Simulation summary

At the PBE0-D3(BJ)/SMD//B3LYP-D4 with no outer waters level, the aqueous conversion of [Co(C2H3O2)(OH)(H2O)4]⁺ (octahedral, singlet, ligand bound by 1 carboxyl O) to [Co(C2H3O2)(OH)(H2O)3]⁺ (octahedral, quintet, ligand bound by 2 carboxyl O) (balanced by liquid water; ligand, in any protonation state: acetate) (remark: not checked against measurements) shows a standard Gibbs energy change at 25 °C of -21.3 kJ/mol. According to HISS, O vacancy with 2 added H atoms near the amorphous Al<sub>2</sub>O<sub>3</sub>/amorphous SiO<sub>2</sub> interface (2.6 Å into the amorphous Al2O3 from interface 1) (remark: one site in one model; a metastable level in HSE06; the passivant doesn't stay bonded at the defect; the same calculation in HSE06 missed its lab check) has a transition level above valence band of amorphous Al2O3 (+1/0) of 2.39 eV. At the r2SCAN on r2SCAN+rVV10 geometries level, intact adsorbed HfCl4 on (001)-oriented anatase TiO<sub>2</sub> after surface hydroxylation (4.7 × 10¹⁴ terminal OH groups/cm²) (coverage 0.78 per nm²) (remark: the real surface's full reconstruction is left out) shows a shift of the vacuum level by the adsorbate (relative to the adsorbate-free surface) of 0.16 eV. At the r²SCAN level, the Ta-Mg pair (Ta<sub>Zr</sub>–Mg<sub>Zr</sub>) in baddeleyite (zirconia) (charge -1, atom: O with 1 Ta at 1.99 Å, 1 Zr at 2.06 Å and 1 Mg at 2.12 Å, 2.0 Å from the defect) shows a Bader charge of O (ground state) of -1.27 e and a change in the Bader charge of O (from the perfect crystal) of 0.03 e.